Simulation summary

We ran r2SCAN+rVV10 on Al<sub>4</sub>PbSb<sub>4</sub>S (R3m, #160) and found that its formation energy per atom is -0.3 eV/atom.
We ran DFT-r2SCAN on La2TeH4 (R-3m) and found that its formation energy per atom is -1.0 eV/atom.
We ran MACE-MPA-0 (machine-learned potential) on ZrHfSbN (P-6m2, #187) and found that its formation energy per atom is -1.1 eV/atom.
We ran r2SCAN+D3(BJ) on ZrHf2Se4Te2 (P3m1) and found that its formation energy per atom is -1.4 eV/atom.
We ran r2SCAN+D4 on AgLuSSe (R-3m, #166) and found that its formation energy per atom is -1.4 eV/atom.
When NiYP<sub>2</sub> (I-4m2, #119) is calculated with DFT (LDA), the formation energy per atom is -1.2 eV/atom.
We ran PET-OMAD-S (machine-learned potential) on InBaGeH (P3m1, #156) and found that its formation energy per atom is -0.5 eV/atom.
When Ti2AgZn (I4/mmm) is calculated with DFT (LDA) (remark: doubtful: it includes the strain energy of another functional's geometry), the formation energy per atom is -0.1 eV/atom.
We ran DFT-PBEsol on InAl5As6 (C222) and found that its formation energy per atom is -0.4 eV/atom.
When Pb2ZnSSe2 (Imm2) is calculated with TM, the formation energy per atom is -0.5 eV/atom.
We ran DFT-r2SCAN on InNi<sub>2</sub>Zn (P6<sub>3</sub>/mmc, #194) and found that its formation energy per atom is -0.2 eV/atom.
When MoW<sub>2</sub>ZrSi<sub>8</sub> (Pmmm, #47) is calculated with r2SCAN+D3(BJ), the formation energy per atom is -0.4 eV/atom.
We ran SOGGA on AlCuTa<sub>2</sub> (I4/mmm, #139) and found that its formation energy per atom is -0.1 eV/atom.
We ran r2SCAN+rVV10 on Mg3Hf2ZrNi6 (Immm) and found that its formation energy per atom is -0.3 eV/atom.
We ran SevenNet-l3i5 (machine-learned potential) on SrPbCdO2Cl2 (Cm) and found that its formation energy per atom is -1.7 eV/atom.
When PbRhTiLi (F-43m, #216) is calculated with RPA@r2SCAN, the formation energy per atom is -0.5 eV/atom.
When PtCoSi<sub>4</sub> (R-3m, #166) is calculated with DFT-HSE06, the formation energy per atom is -0.4 eV/atom.
When HgZnSSe (R3m) is calculated with optPBE-vdW, the formation energy per atom is -0.4 eV/atom.
When Cr$_2$MoVN$_4$ (#156) is calculated with DFT-r2SCAN, the formation energy per atom is -0.7 eV/atom.
When SnPb<sub>4</sub>Te<sub>5</sub> (I4/mmm, #139) is calculated with BLYP, the formation energy per atom is -0.4 eV/atom.
We ran PET-OMat-S (machine-learned potential) on In<sub>2</sub>Cu<sub>4</sub>TiSc (P4/mmm, #123) and found that its formation energy per atom is -0.2 eV/atom.
When ordered CdS<sub>0.2</sub>Te<sub>0.8</sub> (I-4m2, #119) is calculated with DFT-PBEsol, the formation energy per atom is -0.4 eV/atom.
When BaMgAu2Sn (I-4m2) is calculated with DFT-r2SCAN, the formation energy per atom is -0.7 eV/atom.
We ran PET-OMat-S (machine-learned potential) on ordered AuNiAs<sub>0.5</sub>P<sub>0.5</sub> (P4mm, #99) and found that its formation energy per atom is -0.1 eV/atom.
We ran r2SCAN+SOC on Li2Pb2Se3 (C2/m) and found that its formation energy per atom is -0.9 eV/atom.
When VCrB (Ima2) is calculated with optB88-vdW, the formation energy per atom is -0.4 eV/atom.
When Al<sub>5</sub>P<sub>3</sub>NSb (R3m, #160) is calculated with DFT-r2SCAN, the formation energy per atom is -0.5 eV/atom.
We ran DFT-HSE06 on CoB2O4 (C2/c) (remark: not the ground state) and found that its formation energy per atom is -2.2 eV/atom.
We ran TM on CaSb<sub>2</sub>TiO<sub>6</sub> (R3, #146) and found that its formation energy per atom is -2.2 eV/atom.
When Bi<sub>2</sub>CdSr<sub>2</sub> (Cmc2<sub>1</sub>, #36) is calculated with DFT-r2SCAN, the formation energy per atom is -0.9 eV/atom.
We ran GAM on CuNiP<sub>2</sub> (P-3m1, #164) and found that its formation energy per atom is 0.1 eV/atom.
When CuPtMg<sub>2</sub> (P4/mmm, #123) is calculated with r2SCAN+SOC, the formation energy per atom is -0.5 eV/atom.